NbInO4 (P2/c), Al incorporated on the In sublattice (Al_In), 1 out of 4; DFT-PBEsol; substitution energy: -2.9 eV